compound  space group  case  method  remark  result
orthorhombic Ga3P2As  Imm2, orthorhombic  -  PET-OMat-S (machine-learned potential)  -  elastic Debye temperature 379.5 K
Cu2InAlO4  P-3m1  at 4.5 GPa  PBE+D3  -  calculated band gap 0.7 eV
monoclinic NiPdTe2Se2  P2/m, monoclinic  -  PET-OMat-S (machine-learned potential)  -  bulk modulus 50 GPa
tetragonal NiCoFe2  I4/mmm, tetragonal  -  EAM (force field)  without LO-TO splitting  highest zone-center phonon 297 cm-1